First-principles data

PdSbF6 [Fm-3m] by r²SCAN -> site-projected magnetic moment of Pd 1.04 Bohr magnetons, site-projected magnetic moment of Sb -0.04 Bohr magnetons
Y2ScAg2 [P4/mbm] by r²SCAN -> site-projected magnetic moment of Y 0.13 Bohr magnetons, site-projected magnetic moment of Sc 0.51 Bohr magnetons, site-projected magnetic moment of Ag 0.04 Bohr magnetons
OsHgCs2F6 [C2/m] by r²SCAN -> site-projected magnetic moment of Os 1.01 Bohr magnetons
RhScSr2O6 [Fm-3m] by r²SCAN -> site-projected magnetic moment of Rh 0.91 Bohr magnetons, site-projected magnetic moment of O 0.13 Bohr magnetons
VTl2NaBr6 [R-3] by r2SCAN+U+rVV10 -> site-projected magnetic moment of V 1.84 Bohr magnetons
Os2Pu [Fd-3m] by r²SCAN -> site-projected magnetic moment of Pu 4.74 Bohr magnetons, site-projected magnetic moment of Os -0.54 Bohr magnetons
PtMn2BiO8 [Cmmm] by r2SCAN+U -> site-projected magnetic moment of Mn 3.06 Bohr magnetons, site-projected magnetic moment of Pt 0.05 Bohr magnetons
AmKSiS4 [P2_1] by r2SCAN+rVV10 -> site-projected magnetic moment of Am 5.87 Bohr magnetons
Co3GeN [Cmcm] by r²SCAN -> site-projected magnetic moment of N -0.06 Bohr magnetons
VTiKBr6 [C2/c] by r2SCAN+U+rVV10 -> site-projected magnetic moment of Ti 0.92 Bohr magnetons, site-projected magnetic moment of V 2.57 Bohr magnetons
SnFe8 [I4/mmm] by r²SCAN -> site-projected magnetic moment of Sn -0.08 Bohr magnetons
PbEuZr2O6 [Imm2] by r²SCAN -> site-projected magnetic moment of Eu 6.69 Bohr magnetons
NpAlLaO6 [P-31c] by r2SCAN+U -> site-projected magnetic moment of Np 1.06 Bohr magnetons, site-projected magnetic moment of O -0.05 Bohr magnetons
U2ScCs3Te6 [C2/m] by r2SCAN+rVV10 -> site-projected magnetic moment of Sc 0.06 Bohr magnetons, site-projected magnetic moment of U 2.81 Bohr magnetons
PuAc2Tl3Se6 [C2/m] by r2SCAN+rVV10 -> site-projected magnetic moment of Pu 4.84 Bohr magnetons
Pt3Rh3V2 [Pmmm] by r²SCAN -> site-projected magnetic moment of V 1.17 Bohr magnetons